{"formula": "NaYCl4", "sg": "P2/c", "xc": "r²SCAN+rVV10", "magnetization M [μB per atom]": 0.00}